{"formula": "Ta2Nb2WP5", "sg": "R-3m", "xc": "PET-OMat-S (machine-learned potential)", "E_f [eV/atom]": -0.3}
{"formula": "ordered LuIn0.5Ga0.5Se3", "sg": "P-6m2, hexagonal", "xc": "DFT-PBE", "remark": "doubtful: it includes the strain energy of another functional's geometry", "E_f [eV/atom]": -1.0}